Simulation summary

As₂Ga₂InP [No. 119] by DFT-PBEsol -> bulk modulus 68 GPa
Na₂SbScSe₄ [No. 10] by MACE-MPA-0 (machine-learned potential) -> bulk modulus 38 GPa
Fr2CdH4 [I4/mmm] by SOGGA -> bulk modulus 17 GPa
Ag₂CuO₆Pd₃ [No. 10] by SevenNet-0 (machine-learned potential) -> bulk modulus 124 GPa
Ge₂Pd₆Si [No. 174] by DFT-PBEsol -> bulk modulus 180 GPa
Br₄InNa₂Tl [No. 10] by N12 -> bulk modulus 19 GPa
B₇N₆P [No. 160] by PET-OMat-S (machine-learned potential) -> bulk modulus 309 GPa
YRuGa5 [P4/mmm] by DFT-PBEsol -> bulk modulus 100 GPa
Mo₆OSn₂ [No. 225] by DFT-PBEsol -> bulk modulus 218 GPa
Mg2Pt3As [R-3m] by DFT-PBEsol -> bulk modulus 154 GPa
AlGaSb₂ [No. 122] by DFT-PBEsol -> bulk modulus 53 GPa
Be₂Cd₄SeTe₅ [No. 156] by PET-OMat-S (machine-learned potential) -> bulk modulus 40 GPa